| formula | space group | system | functional | remark | result |
|---|---|---|---|---|---|
| 1T-hafnium ditelluride | - | iodine replacing tellurium (I_Te), 1 out of 18 | HSE06+D3(BJ) | - | substitution energy E_sub -0.33 eV |
| Fe-Co-Pt-Ni compound FeCoPt4Ni6 | Immm, No. 71 | - | r²SCAN | - | theoretical bandgap energy 0.00 eV |
| Be2Ge4MgN8Zn | Pm, No. 6 | - | r²SCAN | - | CBM effective mass 0.24 m0 |
| Zr2TiMoC4 | R3m | B substituting for C (next to 3 Mo and 3 Zr), 1 in 16 | r2SCAN+SOC | - | substitution energy E_sub 0.15 eV |
| Ca-Nb-Ir-Pt compound Ca2Nb4IrPt3 | Amm2, No. 38 | - | PET-OMAD-S (machine-learned potential) | doubtful: it relaxed to a cell whose proportions differ from the given one's by over 8% | bulk modulus K 138 GPa |
| HfO8SiTi2 | Imm2, No. 44 | - | PBEsol | - | mh* (harmonic average over directions) 1.924 m0 |
| Ag-Au-In compound Ag3AuIn8 | P422, No. 89 | - | r²SCAN | - | theoretical bandgap energy 0.00 eV |
| K2TaNbO6 | Cm | Ti substituting for Nb, 1 in 4 | r²SCAN | - | cell parameter a 5.666 Å; b-axis lattice constant 5.657 Å; c-axis length 7.964 Å; doped-site bond distance d_avg, averaged over the 6 nearest neighbours 2.008 Å; relative change in mean atomic volume -0.681 % |
| tetragonal O4V2Zn | - | lead replacing vanadium (Pb_V), 1 out of 8 | LDA | doubtful: the cells may be in different spin or electronic states, so their differences needn't come from the stated change | total spin moment ms of the cell 3.503 μB |
| Ti-Zn compound TiZn3 | - | slab cut parallel to the (0001) plane, about 8 Å thick, with platinum in place of the outermost zinc | rev-vdW-DF2 | - | E_vac − EF 4.99 eV |
| lanthanum silver aluminum germanide La3AgAl3Ge2 | P-62m, No. 189 | - | SevenNet-0 (machine-learned potential) | - | volume per atom 23.3 Å³ per atom |
| CdHK2Sb (100) surface | P21/m, No. 11 | slab thickness = 7.1 Å | HSE06 | - | theoretical bandgap energy 1.22 eV |
| CuAlTe2 (copper aluminum telluride) | Pm, No. 6 | isolated sheet, 2L | rVV10 | - | cleavage energy 0.39 J m-2 |
| D022 niobium trialuminide | I4/mmm, No. 139 | magnesium replacing niobium (Mg_Nb), 1 out of 9 | HSE06 | - | substitution energy E_sub 3.06 eV |
| Nb-Pd compound NbPd | C2/m, No. 12 | (100) facet, slab thickness = 9.1 Å | PBEsol | - | surface energy γ 2.07 J m-2 |
| lead cadmium tin selenide Pb2CdSnSe4 | P2/m, No. 10 | aluminum replacing cadmium (Al_Cd), 1 out of 4 | PBEsol | - | substitution energy E_sub 0.18 eV |